monoclinic ordered Ge0.25Sn0.75O2 (space group C2/m, monoclinic)
functional: PET-OMAD-S (machine-learned potential)
atomic volume: 11.4 Å^3/atom

Lu4Ir2AgAuC2 (space group I4/mmm), +2.25% shear strain between [100] and [001]
functional: HSE
near-Fermi-level density of states (DOS, window half-width ≈ 0.2 eV): 0.209 states/eV per atom
strain energy E_s: 1.429 meV atom⁻¹
shearing stress: 1.115 GPa

cubic Sr6Pb2SO (space group Fm-3m, cubic)
functional: SOGGA11
directionally averaged hole effective mass (harmonic mean): 0.089 m_0
VRH shear modulus G: 24.00 GPa
E_Hill: 56.30 GPa
highest Gamma-point phonon wavenumber of the calculated cell: 264.3 cm-1
Poisson's ratio ν_H in the Hill approximation: 0.173
polycrystalline P-wave velocity: 3.545 km/s

cubic MgTiIrTl (space group F-43m, cubic)
functional: GGA-PBEsol
conduction-band effective mass: 2.05 m_0

orthorhombic ordered Cs0.5Rb0.5LiZnO2 (space group C222, orthorhombic)
functional: SevenNet-l3i5+D3(BJ) (machine-learned potential)
E_f: -1.58 eV per atom

wurtzite ZnS (space group P63mc, hexagonal), under uniaxial strain of -3% in the [1-100] direction
functional: GGA-PBEsol
strain energy E_s: 5.529 meV atom⁻¹
uniaxial stress (+ tensile, − compressive): -2.763 GPa

Ag3SeF2 (space group Immm)
functional: HSE
minimum optical phonon frequency ω_min at the Γ point (imaginary modes negative): 14.44 cm-1

BaCdBiF (space group P4/nmm), on the lattice of BaMgBiF
functional: r²SCAN
mean nearest-neighbor separation: 2.850 Å
mean Cd-site bond distance (CN = 8): 3.153 Å

IrAgCu3 (space group Cm), +1.2% biaxial strain in the (001) plane
functional: HSE12s
calculated energy band gap: 0.00 eV

orthorhombic WTiNb2C4 (space group Pmm2, orthorhombic), same cell size and shape as WTiMo2C4
functional: GGA-PBEsol
near-Fermi-level density of states (DOS, window half-width ≈ 0.2 eV): 0.544 states/eV per atom

cubic ScHfW4 (space group F-43m, cubic)
functional: GGA-PBEsol
compression modulus: 216 GPa

monoclinic ordered Ga0.75Al0.25As0.25Sb0.5P0.25 (space group Pm, monoclinic)
functional: DFT-LDA
minimum optical phonon frequency ω_min at the Γ point (imaginary modes negative): 50.30 cm-1

tetragonal Sc3MgIn2 (space group P4/mmm, tetragonal)
functional: GGA-PBEsol
minimum optical phonon frequency ω_min at the Γ point (imaginary modes negative): 80.95 cm-1
ρ_ab (phonon-limited, 300 K): 28.28 μΩ·cm
e-ph resistivity at 300 K (I ∥ c): 60.38 μΩ·cm
electron-phonon coupling constant λ: 0.174
electronic mean free path ℓ at 300 K: 7.131 nm

orthorhombic YRh2B2 (space group Fddd, orthorhombic)
functional: GGA-PBEsol
Debye temperature from elastic wave velocities: 329.2 K

rhombohedral MgLaPdAg (space group R3m, rhombohedral)
functional: r2SCAN+D3(BJ)
calculated energy band gap: 0.00 eV

tetragonal ZnSiN2 (space group I-42d, tetragonal), +2.4% (001) biaxial strain, out-of-plane dimension fixed
functional: r²SCAN
strain energy E_s: 16.41 meV atom⁻¹
mean in-plane normal stress in the tension-positive convention: 10.34 GPa